First-principles data

* the reaction TiH(CH3)Cl2* + H* → Ti(CH3)Cl2* + H2* on Al-terminated γ-TiAl(110): harmonic transition-state theory on RPBE//rev-vdW-DF2 (remark: may include the slab's own magnetism; the saddle is only one stage's, and another may be higher; DFT didn't follow the whole path) log10 of the backward rate constant in s⁻¹ (300 °C, per site at unit coverages) 4.4
* *SiHBr₃ → *SiBr₃ + *H over Mo(321): harmonic transition-state theory on rev-vdW-DF2 (remark: this method missed its lab check on barriers; it probably has a faster way to split; only an estimate, as no saddle converged; a reactant or product has no intact minimum) log10 of the backward rate constant in s⁻¹ (300 °C, per site at unit coverages) -3.3
* reaction SiCl2SiCl3* → SiCl3* + SiCl2* on Si-terminated tetragonal MoSi2(112) precovered with 3.2 CH per nm², in-plane cell area 1.24 nm²: harmonic transition-state theory on optB88-vdW//rev-vdW-DF2 (remark: the same calculation in rev-vdW-DF2 missed its lab check on clean surfaces' barriers; the surface itself rearranges; the barrier may be too high, as the path starts above the reactants' lowest state) log10 of the backward rate constant in s⁻¹ (300 °C, per site at unit coverages) -2.7
* SiI₃CH₃* dissociation into SiI₂CH₃* and I* on the Si-terminated C49-TiSi₂(021) surface (a < c < b): harmonic transition-state theory on RPBE//rev-vdW-DF2 log10 of the backward rate constant in s⁻¹ (300 °C, per site at unit coverages) 0.8, log10 of the reaction probability per collision from the gas (300 °C) -11.1
* SiH₄* decomposition to SiH₃* and H* on the (0001) face of ruthenium carrying 1.9 acetylacetonate groups per square nanometer, 1.59 nm² cell, acac: acetylacetonate: harmonic transition-state theory on RPBE//rev-vdW-DF2 (remark: a bond is so stretched that an adsorbate may be little more than its pieces; may be too fast, as any rise to the separated fragments isn't counted) log10 of the backward rate constant in s⁻¹ (300 °C, per site at unit coverages) 10.0
* the reaction Al(iPr-amd)(C2H5)2* → Al(iPr-amd)(C2H5)* + C2H5* on Al-terminated θ-CuAl2(001), iPr-amd: N,N'-diisopropylacetamidinate: harmonic transition-state theory on RPBE//rev-vdW-DF2 log10 of the backward rate constant in s⁻¹ (300 °C, per site at unit coverages) -3.4, log10 of the reaction probability per collision from the gas (300 °C) -29.0
* *SiH₂Cl₂ → *SiH₂Cl + *Cl over Ir(111): harmonic transition-state theory on optB88-vdW//rev-vdW-DF2 (remark: the same calculation in rev-vdW-DF2 missed its lab check on barriers; it probably has a faster way to split; only an estimate, as no saddle converged; a reactant or product has no intact minimum) log10 of the backward rate constant in s⁻¹ (300 °C, per site at unit coverages) 1.6
* Mo(NH)Br* → Mo(NH)* + Br* on the Mo/N-terminated β-Mo₂N(001) surface: harmonic transition-state theory on optB88-vdW//rev-vdW-DF2 (remark: the same calculation in rev-vdW-DF2 missed its lab check on barriers; the program warned about an electronic state; the saddle has no imaginary mode on a rigid slab) log10 of the backward rate constant in s⁻¹ (300 °C, per site at unit coverages) 11.3